We ran transition-state theory on rev-vdW-DF2//r2SCAN+rVV10 on the reaction AlMe2* → AlMe* + Me* (further dissociation; following AlMe3 → AlMe2* + Me*; the grafted Al is bonded to two O of the surface) on bare monoclinic HfO2(-111) (1.31 nm² cell) (remark: not checked against measurements) and found that its log10 of the first-order rate constant for barrier crossing in 1/s at 100 °C is 1.1, its log10 of the first-order rate constant for barrier crossing in 1/s at 200 °C is 3.5, its log10 of the first-order rate constant for barrier crossing in 1/s at 300 °C is 5.0 and its log10 of the first-order rate constant for barrier crossing in 1/s at 400 °C is 6.1. When the transformation of SiF3(OHf(OH)3) into SiF3(OP(O)(OH)2) by aqueous H3PO4 with release of Hf(OH)4 (undissociated species, c = 1 mol/L, pure H2O as implicit solvent only) is calculated with LC-ωPBE-D3(BJ)/SMD//B3LYP-D4 (remark: checked against only a few measurements), the free-energy change ΔG from reactants to products at 25 °C is 53.6 kJ mol⁻¹. When SiH2I2(a) → SiH2I(a) + I(a) on Si-terminated NbSi2(10-12) predosed to a coverage of 9.1 Cl atoms/nm² (in-plane cell area 1.53 nm²) is calculated with harmonic transition-state theory on RPBE//rev-vdW-DF2 (remark: the layer has a lower arrangement that the search missed; the surface itself rearranges; counts from the reactant's rearranged layer; the top may be too high, as its layer is in a higher form than the reactant's; the search may have missed a lower arrangement of the layer; may include a further rebuilding of the surface), the common logarithm of the reaction probability per surface collision from the gas phase at 300 °C, layer blocking not included is -43.2. We ran DFT (PBEsol) on the band of the bend of OH bonded to Ga and In (the 2nd highest in wavenumber of 3 such; one mode per cell) at the reacting site before the step O-H* + O-SiH2(NEt2)* → (O)2SiH2* + HNEt2 (earlier: SiH2(NEt2)2 binds at O-H and loses NEt2 as HNEt2) on InGaZnO4 (amorphous, surface OH: 6.9 nm⁻²) (in-plane cell area of 1.2 nm²) (remark: such values missed their lab check in r2SCAN+rVV10; one small patch, and a learned potential made the glass) and found that its band position (harmonic approximation) is 1045 cm-1. We ran transition-state theory with Eckart tunneling on PW6B95-D3(BJ)//ωB97X-D3(BJ) on the vapor-phase protonolysis MeCpPtMe3 + HBr → Pt(CH3)3Br + MeCpH (MeCpH: 1-methylcyclopentadiene) (remark: the same calculation in ωB97M-V missed its lab check on rates) and found that its base-10 logarithm of the limiting high-pressure rate constant k∞ in cm³ molecule⁻¹ s⁻¹ at 100 °C is -23.6, its base-10 logarithm of the limiting high-pressure rate constant k∞ in cm³ molecule⁻¹ s⁻¹ at 200 °C is -21.5, its base-10 logarithm of the limiting high-pressure rate constant k∞ in cm³ molecule⁻¹ s⁻¹ at 300 °C is -20.1 and its base-10 logarithm of the limiting high-pressure rate constant k∞ in cm³ molecule⁻¹ s⁻¹ at 400 °C is -19.1. We ran DFT (r2SCAN) on an O atom (bonded to 3 In and 1 Zn at 2.00 to 2.23 Å) in amorphous indium-zinc oxide (5:1 In:Zn) (defect-free, melt-quenched sample 3) (remark: such values missed their lab check; a learned potential made the glass) and found that its nuclear quadrupole coupling constant C_Q of ¹⁷O is -3.03 MHz and its quadrupole asymmetry parameter η is 0.35. We ran PBEsol on r2SCAN geometries on dissolved Zr in Ru2Al3 [I4/mmm] (rich limits set by the pure elements or spontaneous vacancies, ignoring other compounds) (remark: the same calculation in r2SCAN missed its lab check; this route is in doubt) and found that its Q (V_Ru mechanism, equilibrium, Ru-rich, from the most stable site) is 7.85 eV, its activation energy for Al-vacancy-mediated diffusion at equilibrium under Ru-rich conditions, referenced to the most stable site is 3.34 eV, its activation energy for Ru-vacancy-mediated diffusion at equilibrium under Al-rich conditions, referenced to the most stable site is 3.54 eV and its Q (V_Al mechanism, equilibrium, Al-rich, from the most stable site) is 4.62 eV. We ran DFT (r2SCAN) on an O atom (bonded to 3 Ga; 3.87 Å from the defect) at interstitial H (charge -1; as a hydroxyl; nearest metals Ga at 2.3 Å, Ga at 2.7 Å, Ga at 2.7 Å, Ga at 2.7 Å and In at 2.8 Å) in amorphous indium-gallium oxide (1:5 In:Ga) (remark: not checked against measurements; a learned potential made the glass; metals trap two of the electrons, and in HSE06 such forms are almost never as stable as charge +1; includes a lasting rearrangement of the glass; without the cell's charged background, about 0.2 eV higher per unit of positive charge; with the core hole its sign may differ) and found that its initial-state O 1s binding energy relative to the average for oxygen in the defect-free film is -0.28 eV and its initial-state O 1s core-level binding energy shift relative to the same atom in the defect-free structure is -0.11 eV. We ran RPBE//r2SCAN+rVV10 on the reaction O-H* + O-Ti(OEt)3* → (O)2Ti(OEt)2* + EtOH (later ligand exchange; following O-H* + Ti(OEt)4 → O-Ti(OEt)3* + EtOH; the grafted Ti is bonded to one O and one OH of the surface) on anatase TiO2(001) with a terminal hydroxyl coverage of 4.7 OH/nm² (A = 1.28 nm² per surface cell) (remark: r2SCAN+rVV10 missed its lab check on barriers; a higher saddle may lie on the way; a lower path may exist) and found that its ΔE‡ is 0.02 eV, its reverse reaction barrier relative to the adsorbed product state is 0.33 eV and its overall reaction barrier, maximum energy rise from any state to a subsequent state, including product desorption is 0.02 eV. We ran PBEsol ΔSCF on r2SCAN+rVV10 geometries on a Ru atom (in a molecule with no bond to the surface; bonded to 10 C) of intact adsorbed Ru(EtCp)2 on hydroxyl-covered (0001) face of alpha-Al2O3 bearing 15.3 bridged OH groups per square nanometre (adsorbed at a surface density of 0.73 × 10¹⁴ per cm²) (remark: not checked against measurements; less sure for a transition metal in a compound) and found that its core-level Ru 3d5/2 binding-energy shift (relative to Ru bonded to 10 C in gaseous Ru(EtCp)2) is -0.80 eV. We ran r2SCAN with HSE06 band edges on an interstitial As atom (As_i) in ordered Ga0.25Al0.75P [P-43m, cubic] (alloy with ordered site occupancies, growth conditions best suited to forming the defect, μ_As − μ_As(elemental) = 0 eV) (remark: a lower state may be missing; not checked against measurements) and found that its E_form at the VBM (q = +2) is 2.48 eV, its E_form at the VBM (q = +1) is 2.58 eV, its E_form at the VBM (q = 0) is 4.16 eV, its E_form at the VBM (q = -1) is 5.65 eV and its formation energy with the Fermi level at midgap is 3.73 eV. We ran transition-state theory on ωB97M-V//r2SCAN+rVV10 on the reaction Ge-H* + SiCl4 → Ge-Cl* + SiHCl3 (ligand's swap with surface hydrogen) on Ge(100)-(2×1):H, one H per surface dimer atom (A = 1.28 nm² per surface cell) (remark: not checked against measurements) and found that its lg(r/s⁻¹) per free surface site, gas → TS, 1 Torr, 100 °C is -16.2, its lg(r/s⁻¹) per free surface site, gas → TS, 1 Torr, 200 °C is -12.4, its lg(r/s⁻¹) per free surface site, gas → TS, 1 Torr, 300 °C is -10.0, its lg(r/s⁻¹) per free surface site, gas → TS, 1 Torr, 400 °C is -8.2, its log10 of the rate constant in s⁻¹ from the adsorbed state at 100 °C is -10.5 and its log10 of the rate constant in s⁻¹ from the adsorbed state at 200 °C is -5.7. We ran optB88-vdW//rev-vdW-DF2 on NiCl2(gas) + HCOOH(gas) → Ni(solid) + CO2(gas) + 2 HCl(gas) (remark: this method missed its lab check, putting depositions too far uphill) and found that its E_elec(products) − E_elec(reactants) is -1.30 eV, its Gibbs free energy change at 200 °C for gaseous reactants and products each at 1 bar is -1.88 eV, its Gibbs free energy change at 300 °C for gaseous reactants and products each at 1 bar is -1.96 eV and its Gibbs free energy change at 400 °C for gaseous reactants and products each at 1 bar is -2.05 eV. When F diffusion into the Si-terminated C54-TiSi2(111) surface (axes a < b < c, 1.5 F atoms/nm², from its most stable site up to 2.15 Å deep to that 2.15 to 4.3 Å deep) is calculated with rev-vdW-DF2 (remark: not checked against measurements; the clean surface is partly reconstructed; a lower route may have been missed; not the effective barrier, as the route passes a lower minimum that would trap the atom), the energy of the saddle point relative to the starting site, without zero-point energy is 0.69 eV. When an N atom (in C2H6NSb; bonded to 2 C and Sb) of the adsorbed product of the step O-H* + O-Sb(NMe2)2* → (O)2Sb(NMe2)* + HNMe2 (earlier: Sb(NMe2)3 binds at O-H and loses NMe2 as HNMe2) on a-SiO2 functionalized with OH at 4.1 groups/nm² (adsorbed at a surface density of 0.69 × 10¹⁴ per cm²) is calculated with r2SCAN ΔSCF on r2SCAN+rVV10 geometries (remark: not checked against measurements; one small patch, and a learned potential made the glass; the surface is metastable, as it has a lower form; the product may have lower forms), the initial-state part of the N 1s shift (relative to N bonded to 2 C and Sb in gaseous Sb(NMe2)3) is 0.99 eV. We ran HSE06 ΔSCF on r2SCAN geometries on Si on Al's site next to interstitial H in zinc-blende AlAs [F-43m] (charge 0, atom: As with 3 Al at 2.46 Å and 1 Si at 2.84 Å, 2.8 Å from the defect) (remark: such values missed their lab check; one k-point can split like atoms by about 0.3 eV) and found that its As 3d core-level shift relative to the perfect crystal is -0.38 eV. We ran r2SCAN-D4//ωB97X-D3(BJ) on Hf(CH3O)4 + SiH3N(CH3)2 → Hf(N(CH3)2)(CH3O)3 + SiH3OCH3 (ligand exchange, gas phase) (remark: not checked against measurements; the saddle lies below the separated products; part of the path wasn't followed, so the barrier may be higher) and found that its Δ‡H at 298 K referenced to the separated reactants (singlet reaction path) is 20.2 kJ mol⁻¹. We ran ωB97M-V/SMD//B3LYP-D4 with no outer waters on the aqueous conversion of [RuO(C3H2O4)(H2O)3] (octahedral, triplet, ligand bound by 2 carboxyl O) to [Ru(C3H2O4)(OH)2(H2O)2] (octahedral, singlet, ligand bound by 2 carboxyl O) (balanced by liquid water; ligand, in any protonation state: malonate) (remark: not checked against measurements) and found that its standard Gibbs free energy change at 25 °C is 23.0 kJ mol⁻¹. When gaseous Mg(C12H27N2Si)2 (C12H27N2Si has SMILES CC(C)(C)[N-][Si](C)(C)CN1CCCCC1) (from the crystal with space group P21/c, 4 formula units per primitive cell) is calculated with rev-vdW-DF2, the permanent electric dipole moment (μ) is 3.67 D and the average Mg–N bond length is 2.145 Å. We ran r2SCAN+rVV10 on a shorted capacitor of tetragonal (P4mm) PbTiO3 (001) between Ni-ended NiAl(001) electrodes (16 cation planes thick, ending in TiO2 below and PbO above, CsCl-type NiAl strained to fit the film, abrupt single-domain model, polarized toward the top interface, planes counted from the interface that the polarization points away from) (remark: not checked against measurements) and found that its layer-resolved density of states at EF for cation layer 13 is 0.0011 per eV per cation, its layer-resolved density of states at EF for cation layer 14 is 0.0056 per eV per cation, its layer-resolved density of states at EF for cation layer 15 is 0.018 per eV per cation and its layer-resolved density of states at EF for cation layer 16 is 0.15 per eV per cation. When the reaction SiH2Cl2 → SiH2Cl* + Cl* (dissociative adsorption) on clean Ti(0001) (A = 1.19 nm² per surface cell) is calculated with r2SCAN+rVV10 (remark: not checked against measurements; other bonds change too; r2SCAN+rVV10's magnetism here may be an artefact), the energy of reaction, from isolated reactants to product is -5.41 eV. When the gas-phase dissociative electron attachment e⁻ + Ti(C5Me5)H3 → TiH3 + C5Me5⁻ is calculated with r2SCAN-D4//ωB97X-D3(BJ) (remark: not checked against measurements), the thermodynamic energy threshold E_thr at 0 K is 2.76 eV. We ran PBEsol on r2SCAN geometries on one impact of a neutral 50 eV Ar atom on Si(100)-(2×1):F with one F per dimer Si atom (incident at 75° from the normal, on a line that passes 1.24 Å from F 1.5 Å above the top and 0.74 Å from F 1.5 Å above the top, slab at 0 K, at the moment of the greatest force on the projectile) (remark: not checked against measurements; one trajectory, not a mean) and found that its E_pot relative to the resting slab plus the isolated projectile is 5.61 eV. We ran HSE06 on r2SCAN geometries on a Zn atom (bonded to 4 O; 3.85 Å from the defect) at an O vacancy holding one H (charge +1; as H on metal; the missing O was bonded to 2 In and 1 Zn; nearest metals In at 2.0 Å, Zn at 2.1 Å, In at 2.1 Å, Zn at 2.9 Å and Ga at 3.6 Å) in amorphous 2:1:2 indium-gallium-zinc oxide (remark: such values missed their lab check; a learned potential made the glass) and found that its electric quadrupole interaction constant C_Q(⁶⁷Zn) is -19.2 MHz. When one adsorbed tin atom at a step with a triangular microfacet (B type) on the (111) surface of rhodium is calculated with DFT (PBEsol) (remark: the same calculation in r2SCAN+rVV10 missed its lab check on metal adatoms), the adsorption energy at the base of the step, with respect to an isolated atom (negative means binding) is -5.861 eV. We ran r2SCAN+rVV10 on scandium and vanadium co-doped tetragonal-phase HfO2 (P42/nmc), at 3.12% and 3.12% of cation sites, respectively (zero stress, one Hf30ScVO64 special quasirandom structure (SQS)) and found that its effective coordination of Sc atoms is 6.5, its mean bond length around Sc is 2.159 Å, its effective coordination of Hf atoms is 6.5, its mean bond length around Hf is 2.130 Å, its effective coordination of V atoms is 4.0 and its mean bond length around V is 1.740 Å. When the reaction Ru(chd)(CO)3* → Ru(CO)3* + chd* on Al-terminated RuAl(100) precovered with 4.3 C2H5 per nm² (1.61 nm² cell, chd: 1,3-cyclohexadiene) is calculated with harmonic transition-state theory on RPBE//rev-vdW-DF2 (remark: may be too fast, as any rise to the separated fragments isn't counted; the reactant is unbound in this method, so this means little), the log₁₀ of the forward rate constant kf (s⁻¹) at 200 °C is -9.8, the log₁₀ of the forward rate constant kf (s⁻¹) at 300 °C is -6.0 and the log₁₀ of the forward rate constant kf (s⁻¹) at 400 °C is -3.2. When an In atom (with a share of the trapped electrons; neighbours O at 2.05, 2.13 and 2.23 Å; nearest metal Zn at 2.63 Å; 3.57 Å from the defect) at interstitial H (charge -1; as a hydroxyl; nearest metals Zn at 2.5 Å, In at 2.8 Å, Zn at 2.9 Å, Zn at 3.1 Å and In at 3.1 Å) in amorphous indium-zinc oxide (1:2 In:Zn) is calculated with LAK on r2SCAN geometries (remark: such values missed their lab check, which had only other elements; a learned potential made the glass; it may ionize in a larger cell; metals trap two of the electrons, and in HSE06 such forms are almost never as stable as charge +1), the ¹¹⁵In quadrupolar coupling constant C_Q is 351 MHz and the quadrupole asymmetry parameter η is 0.55. When B_i diffusion in MoP (molybdenum monophosphide) [P-6m2, hexagonal] is calculated with PBEsol on rescaled r2SCAN geometries (remark: not checked against measurements), the diffusion barrier along [001] without ZPE correction is 0.85 eV and the diffusion barrier along [001] with r2SCAN zero-point correction is 0.82 eV. When the (243) face of Pt (platinum) [Fm-3m, cubic] (vicinal to (111), no surface reconstruction) is calculated with DFT (PBEsol) (remark: not checked against measurements), the surface energy σ is 2.08 J/m². As measured, Pt (Fm-3m) has a mean surface energy of 2.28 J/m² (solid at melting point). We ran HISS on a W substitutional on Ga (WGa) in zincblende gallium monoarsenide [F-43m, cubic] (total magnetization (μB): 2 for q = +1, 1 for q = 0) (remark: the spin is unsure; such values missed their lab check) and found that its vertical emission energy for radiative electron capture at charge state +1 is 0.57 eV, its Franck-Condon photoionization energy for electron release from charge 0 is 0.72 eV, its Eem for hole capture at q = 0 (vertical, if radiative) is 1.00 eV and its vertical photoionization energy for hole emission from charge state +1 is 1.15 eV. When B diffusion along the Σ3 (111)[1-10] symmetric tilt grain boundary in fcc Ir is calculated with DFT (PBEsol) (remark: the same calculation in r2SCAN missed its lab check), the activation energy Q for diffusion parallel to [1-10], incl. any defect formation is 1.88 eV, the activation energy Q for diffusion parallel to [11-2], incl. any defect formation is 1.88 eV, the activation energy in the easiest direction minus the bulk value is -0.62 eV and the Qgb − Qv + E_seg (minimum over directions, E_seg < 0 for segregation) is -0.61 eV.